free pair of neutral germanium and ruthenium atoms, lowest electronic state found, head-on collision, by centre-of-mass energy | scalar-relativistic CCSD(T) (remark: not checked against measurements) | distance of closest approach (at 1 eV): 1.720 Å | distance of closest approach (at 3 eV): 1.662 Å | distance of closest approach (at 10 eV): 1.526 Å | distance of closest approach (at 30 eV): 1.336 Å | distance of closest approach (at 100 eV): 1.092 Å
free pair of neutral chromium and tantalum atoms, lowest electronic state found, head-on collision, by centre-of-mass energy | scalar-relativistic r2SCAN (remark: not checked against measurements; lacks spin-orbit coupling, which matters here) | distance of closest approach (at 1 eV): 1.625 Å | distance of closest approach (at 3 eV): 1.545 Å | distance of closest approach (at 10 eV): 1.406 Å | distance of closest approach (at 30 eV): 1.243 Å | distance of closest approach (at 100 eV): 1.032 Å
free pair of neutral lanthanum and thallium atoms, lowest electronic state found, head-on collision, by centre-of-mass energy | scalar-relativistic CCSD(T) (remark: not checked against measurements; lacks spin-orbit coupling, which matters here) | distance of closest approach (at 1 eV): 2.390 Å | distance of closest approach (at 3 eV): 2.212 Å | distance of closest approach (at 10 eV): 1.940 Å | distance of closest approach (at 30 eV): 1.647 Å | distance of closest approach (at 100 eV): 1.318 Å
free pair of neutral helium and rhenium atoms, lowest electronic state found, head-on collision, by centre-of-mass energy | scalar-relativistic Hartree-Fock (remark: not checked against measurements; lacks spin-orbit coupling, which matters here) | distance of closest approach (at 1 eV): 2.073 Å | distance of closest approach (at 3 eV): 1.591 Å | distance of closest approach (at 10 eV): 1.211 Å | distance of closest approach (at 30 eV): 0.935 Å | distance of closest approach (at 100 eV): 0.673 Å
an isolated pair of neutral V and Co atoms, lowest electronic state found, head-on collision, by centre-of-mass energy | scalar-relativistic r2SCAN (remark: not checked against measurements) | distance of closest approach (at 300 eV): 0.693 Å | distance of closest approach (at 1000 eV): 0.510 Å | distance of closest approach (at 3000 eV): 0.3496 Å
free pair of neutral potassium and hafnium atoms, lowest electronic state found, head-on collision, by centre-of-mass energy | scalar-relativistic r2SCAN (remark: not checked against measurements; lacks spin-orbit coupling, which matters here) | distance of closest approach (at 1 eV): 2.313 Å | distance of closest approach (at 3 eV): 2.022 Å | distance of closest approach (at 10 eV): 1.692 Å | distance of closest approach (at 30 eV): 1.398 Å | distance of closest approach (at 100 eV): 1.085 Å
an isolated pair of neutral He and Al atoms, lowest electronic state found, head-on collision, by centre-of-mass energy | scalar-relativistic r2SCAN (remark: not checked against measurements) | distance of closest approach (at 1000 eV): 0.1589 Å | distance of closest approach (at 3000 eV): 0.0783 Å
an isolated pair of neutral Se and Tl atoms, lowest electronic state found, head-on collision, by centre-of-mass energy | scalar-relativistic ωB97M-V (remark: not checked against measurements; lacks spin-orbit coupling, which matters here) | distance of closest approach (at 1 eV): 1.927 Å | distance of closest approach (at 3 eV): 1.843 Å | distance of closest approach (at 10 eV): 1.672 Å | distance of closest approach (at 30 eV): 1.454 Å | distance of closest approach (at 100 eV): 1.185 Å
free pair of neutral selenium and strontium atoms, lowest electronic state found, head-on collision, by centre-of-mass energy | scalar-relativistic r2SCAN (remark: not checked against measurements) | distance of closest approach (at 1 eV): 1.958 Å | distance of closest approach (at 3 eV): 1.878 Å | distance of closest approach (at 10 eV): 1.697 Å | distance of closest approach (at 30 eV): 1.441 Å | distance of closest approach (at 100 eV): 1.131 Å | distance of closest approach (at 300 eV): 0.860 Å
free pair of neutral cadmium and tungsten atoms, lowest electronic state found, head-on collision, by centre-of-mass energy | scalar-relativistic PBE0 (remark: not checked against measurements) | distance of closest approach (at 300 eV): 0.972 Å | distance of closest approach (at 1000 eV): 0.734 Å | distance of closest approach (at 3000 eV): 0.540 Å
free pair of neutral antimony and mercury atoms, lowest electronic state found, head-on collision, by centre-of-mass energy | scalar-relativistic ωB97M-V (remark: not checked against measurements) | distance of closest approach (at 1000 eV): 0.772 Å | distance of closest approach (at 3000 eV): 0.568 Å
free pair of neutral palladium and platinum atoms, lowest electronic state found, head-on collision, by centre-of-mass energy | scalar-relativistic LDA (remark: not checked against measurements) | distance of closest approach (at 300 eV): 0.971 Å | distance of closest approach (at 1000 eV): 0.739 Å | distance of closest approach (at 3000 eV): 0.544 Å
free pair of neutral iron and tellurium atoms, lowest electronic state found, head-on collision, by centre-of-mass energy | scalar-relativistic ωB97M-V (remark: not checked against measurements) | distance of closest approach (at 1 eV): 1.865 Å | distance of closest approach (at 3 eV): 1.776 Å | distance of closest approach (at 10 eV): 1.604 Å | distance of closest approach (at 30 eV): 1.385 Å | distance of closest approach (at 100 eV): 1.109 Å | distance of closest approach (at 300 eV): 0.863 Å
free pair of neutral sulfur and tellurium atoms, lowest electronic state found, head-on collision, by centre-of-mass energy | scalar-relativistic MP2 (remark: not checked against measurements) | distance of closest approach (at 1000 eV): 0.581 Å
an isolated pair of neutral Cs and Ir atoms, lowest electronic state found, head-on collision, by centre-of-mass energy | scalar-relativistic CCSD(T) (remark: not checked against measurements; less sure, as one determinant describes the pair poorly) | distance of closest approach (at 1000 eV): 0.771 Å | distance of closest approach (at 3000 eV): 0.568 Å
an isolated pair of neutral Si and Au atoms, lowest electronic state found, head-on collision, by centre-of-mass energy | scalar-relativistic LDA (remark: not checked against measurements) | distance of closest approach (at 1000 eV): 0.577 Å | distance of closest approach (at 3000 eV): 0.4038 Å
free pair of neutral oxygen and neon atoms, lowest electronic state found, head-on collision, by centre-of-mass energy | scalar-relativistic r2SCAN (remark: not checked against measurements) | distance of closest approach (at 1 eV): 1.743 Å | distance of closest approach (at 3 eV): 1.497 Å | distance of closest approach (at 10 eV): 1.080 Å | distance of closest approach (at 30 eV): 0.843 Å | distance of closest approach (at 100 eV): 0.628 Å | distance of closest approach (at 300 eV): 0.4512 Å
free pair of neutral lanthanum and lutetium atoms, lowest electronic state found, head-on collision, by centre-of-mass energy | scalar-relativistic ωB97M-V (remark: not checked against measurements) | distance of closest approach (at 1 eV): 2.153 Å | distance of closest approach (at 3 eV): 2.026 Å | distance of closest approach (at 10 eV): 1.809 Å | distance of closest approach (at 30 eV): 1.546 Å | distance of closest approach (at 100 eV): 1.252 Å | distance of closest approach (at 300 eV): 0.996 Å
an isolated pair of neutral V and Hg atoms, lowest electronic state found, head-on collision, by centre-of-mass energy | scalar-relativistic PBE0 (remark: not checked against measurements) | distance of closest approach (at 1 eV): 2.214 Å | distance of closest approach (at 3 eV): 1.997 Å | distance of closest approach (at 10 eV): 1.708 Å | distance of closest approach (at 30 eV): 1.427 Å | distance of closest approach (at 100 eV): 1.124 Å | distance of closest approach (at 300 eV): 0.877 Å
free pair of neutral manganese and strontium atoms, lowest electronic state found, head-on collision, by centre-of-mass energy | scalar-relativistic MP2 (remark: not checked against measurements) | distance of closest approach (at 1 eV): 2.874 Å | distance of closest approach (at 10 eV): 1.520 Å | distance of closest approach (at 100 eV): 1.022 Å | distance of closest approach (at 300 eV): 0.803 Å | distance of closest approach (at 1000 eV): 0.578 Å | distance of closest approach (at 3000 eV): 0.3995 Å
free pair of neutral krypton and tellurium atoms, lowest electronic state found, head-on collision, by centre-of-mass energy | scalar-relativistic r2SCAN (remark: not checked against measurements) | distance of closest approach (at 1 eV): 2.670 Å | distance of closest approach (at 3 eV): 2.171 Å | distance of closest approach (at 10 eV): 1.838 Å | distance of closest approach (at 30 eV): 1.548 Å | distance of closest approach (at 100 eV): 1.223 Å | distance of closest approach (at 300 eV): 0.942 Å
free pair of neutral xenon and thallium atoms, lowest electronic state found, head-on collision, by centre-of-mass energy | scalar-relativistic r2SCAN (remark: not checked against measurements; lacks spin-orbit coupling, which matters here) | distance of closest approach (at 1 eV): 2.662 Å | distance of closest approach (at 3 eV): 2.353 Å | distance of closest approach (at 10 eV): 1.988 Å | distance of closest approach (at 30 eV): 1.659 Å | distance of closest approach (at 100 eV): 1.324 Å
free pair of neutral magnesium and antimony atoms, lowest electronic state found, head-on collision, by centre-of-mass energy | scalar-relativistic MP2 (remark: not checked against measurements) | distance of closest approach (at 1 eV): 2.152 Å | distance of closest approach (at 3 eV): 1.964 Å | distance of closest approach (at 10 eV): 1.645 Å | distance of closest approach (at 30 eV): 1.320 Å | distance of closest approach (at 100 eV): 1.013 Å | distance of closest approach (at 300 eV): 0.775 Å
free pair of neutral arsenic and xenon atoms, lowest electronic state found, head-on collision, by centre-of-mass energy | scalar-relativistic CCSD(T) (remark: not checked against measurements) | distance of closest approach (at 1 eV): 2.784 Å | distance of closest approach (at 3 eV): 2.228 Å | distance of closest approach (at 10 eV): 1.837 Å | distance of closest approach (at 30 eV): 1.529 Å | distance of closest approach (at 100 eV): 1.197 Å | distance of closest approach (at 300 eV): 0.923 Å
free pair of neutral yttrium and silver atoms, lowest electronic state found, head-on collision, by centre-of-mass energy | scalar-relativistic CCSD(T) (remark: not checked against measurements) | distance of closest approach (at 1 eV): 2.063 Å | distance of closest approach (at 3 eV): 1.928 Å | distance of closest approach (at 10 eV): 1.692 Å | distance of closest approach (at 100 eV): 1.154 Å | distance of closest approach (at 300 eV): 0.918 Å | distance of closest approach (at 1000 eV): 0.682 Å
an isolated pair of neutral Ca and Fe atoms, lowest electronic state found, head-on collision, by centre-of-mass energy | scalar-relativistic Hartree-Fock (remark: not checked against measurements) | distance of closest approach (at 3000 eV): 0.3332 Å
free pair of neutral oxygen and potassium atoms, lowest electronic state found, head-on collision, by centre-of-mass energy | scalar-relativistic MP2 (remark: not checked against measurements) | distance of closest approach (at 1000 eV): 0.3497 Å | distance of closest approach (at 3000 eV): 0.2139 Å
free pair of neutral hydrogen and gold atoms, lowest electronic state found, head-on collision, by centre-of-mass energy | scalar-relativistic CCSD(T) (remark: not checked against measurements) | distance of closest approach (at 1 eV): 1.086 Å | distance of closest approach (at 3 eV): 1.028 Å | distance of closest approach (at 10 eV): 0.904 Å | distance of closest approach (at 30 eV): 0.741 Å | distance of closest approach (at 100 eV): 0.544 Å | distance of closest approach (at 300 eV): 0.376 Å
free pair of neutral nitrogen and chlorine atoms, lowest electronic state found, head-on collision, by centre-of-mass energy | scalar-relativistic ωB97M-V (remark: not checked against measurements) | distance of closest approach (at 1 eV): 1.240 Å | distance of closest approach (at 3 eV): 1.187 Å | distance of closest approach (at 10 eV): 1.077 Å | distance of closest approach (at 30 eV): 0.930 Å | distance of closest approach (at 100 eV): 0.736 Å | distance of closest approach (at 300 eV): 0.520 Å
an isolated pair of neutral Ti and Ge atoms, lowest electronic state found, head-on collision, by centre-of-mass energy | scalar-relativistic ωB97M-V (remark: not checked against measurements) | distance of closest approach (at 1000 eV): 0.530 Å | distance of closest approach (at 3000 eV): 0.369 Å
an isolated pair of neutral Ir and Pt atoms, lowest electronic state found, head-on collision, by centre-of-mass energy | scalar-relativistic r2SCAN (remark: not checked against measurements) | distance of closest approach (at 1000 eV): 0.779 Å | distance of closest approach (at 3000 eV): 0.589 Å
free pair of neutral calcium and niobium atoms, lowest electronic state found, head-on collision, by centre-of-mass energy | scalar-relativistic LDA (remark: not checked against measurements) | distance of closest approach (at 1 eV): 1.855 Å | distance of closest approach (at 3 eV): 1.728 Å | distance of closest approach (at 10 eV): 1.539 Å | distance of closest approach (at 30 eV): 1.316 Å | distance of closest approach (at 100 eV): 1.043 Å | distance of closest approach (at 300 eV): 0.807 Å